Calculated properties

Compound  Case  Method  Remark  Result
a-HfO2 (6.7 OH/nm²)  HfCl4 adsorbed on a full inhibitor layer of isopropanol (bound by iPrOH + OH* → C3H7O* + H2O; 5.0 per nm²), surface cell area 1.19 nm², p = 10 Pa  transition-state theory on r²SCAN+rVV10  not checked against measurements; one patch of a glass that a learned potential made; with estimated vibrations  log₁₀ of the equilibrium fractional surface coverage of the undissociated molecule at 250 °C, reactions excluded -9.1
a-SiO2 (4.1 OH/nm²)  reaction O-[C3H9Si]* + Si(OH)(OtBu)3 → O-Si(OtBu)3* + [C3H9Si]OH (Si(OH)(OtBu)3 = tris(tert-butoxy)(hydroxy)silane) at a full inhibitor layer of (dimethylamino)trimethylsilane (bound by SiMe3(NMe2) + H* → SiC3H9* + C2H7N; 2.8 per nm²), less one molecule per cell,, surface cell area 1.45 nm², p = 10 Pa  transition-state theory on r²SCAN+rVV10  not checked against measurements; a higher saddle may lie on the way; one patch of a glass that a learned potential made; the slab has a lower form; with estimated vibrations  log10(net TOF / s⁻¹) at 150 °C, without competing reactions -33.0; log10(net TOF / s⁻¹) at 250 °C, without competing reactions -27.4; log10(net TOF / s⁻¹) at 350 °C, without competing reactions -23.6
clean TiN(100)  reaction RuCpEt(CO)2 → Ru(C5H5)Et(CO)* + CO* (RuCpEt(CO)2 = dicarbonyl(cyclopentadienyl)(ethyl)ruthenium) at a full inhibitor layer of acetic acid (bound by AcOH → C2H3O2* + ½ H2; 5.6 per nm²), 1.78 nm² of surface per supercell  r²SCAN+rVV10  not checked against measurements; an unconfirmed saddle  apparent barrier (transition state vs. separated reactants) 1.90 eV; activation energy Ea referenced to the adsorbed state 2.37 eV; transition-state destabilization by the inhibitor (positive if raised), inhibited minus uninhibited surface at their respective best sites 2.52 eV